Within HSE06 hybrid DFT, BaSi(AsO4)2 in C2/m is found to have a calculated energy gap of 5.63 eV.

Within HSE06 hybrid DFT, HgFeCl2 in C2/m is found to have a calculated energy gap of 0.81 eV.

K2Nb3O5Cl7 in C2/c was studied in HSE06 hybrid DFT, where its calculated energy gap equals 3.69 eV.

Within r2SCAN meta-GGA, Ba3MgZn2 in P4/mmm is found to have a calculated energy gap of 0.00 eV.

Within HSE06 hybrid DFT, NaTlCuBr3 in P2_1/m is found to have a calculated energy gap of 3.46 eV.

Within r2SCAN meta-GGA, V4Mn3Rh in P4/mmm is found to have a calculated energy gap of 0.00 eV.

CaBi2O4 in C2/m was studied in HSE06 hybrid DFT, where its calculated energy gap equals 2.91 eV.

C2H9N2O5PTi in P2_1/c was studied in HSE06 hybrid DFT, where its calculated energy gap equals 4.92 eV.

C9H8N2O2S in P2_1 was studied in r²SCAN+rVV10, where its calculated energy gap equals 3.73 eV.

K2PdCl2F4 in I4/mmm was studied in HSE06 hybrid DFT, where its calculated energy gap equals 2.86 eV.

Within r2SCAN meta-GGA, Sr2Pd3AuSb4 in P-4m2 is found to have a calculated energy gap of 0.00 eV.

Na2Ge(OH)6 in R-3 was studied in HSE06 hybrid DFT, where its calculated energy gap equals 6.27 eV.